Calculated properties

Sr5Pt2Sn (I4/mcm) / GGA-PBEsol / compression modulus 35 GPa
monoclinic Cd2Zn2S3Se (#8) / GGA-PBEsol / compression modulus 66 GPa
trigonal SbSeBr (antimony selenide bromide) (#156) / rVV10 / compression modulus 28 GPa
monoclinic Au5Ga2Ge2 (#12) / PET-OMAD-S (machine-learned potential) / compression modulus 81 GPa
monoclinic Sn3Se4 (#12) / MACE-MPA-0 (machine-learned potential) / compression modulus 31 GPa
monoclinic RbKAgAs (#11) / MACE-MPA-0 (machine-learned potential) / compression modulus 19 GPa
tetragonal FeCoPd2 (#139) / PET-OMat-S (machine-learned potential) / compression modulus 149 GPa
Ag3Zn3In (P63/m) / GGA-PBEsol / compression modulus 100 GPa